Simulation summary

Ge₃C [P3m1, #156], -1.6% biaxial strain in the (10-10) plane; r²SCAN; c lattice constant: 5.988 angstrom; D_calc: 5.703 g/cc; average nearest-neighbor distance: 2.106 angstrom; shortest Ge–neighbor distance in the first coordination shell: 1.987 angstrom; longest Ge bond length in the first coordination shell: 2.406 angstrom; out-of-plane strain ε⊥ for the (10-10) orientation: 0.997 %
LaPt₂As₂ [I4/mmm, #139]; PBEsol; formation enthalpy: -0.9 eV/atom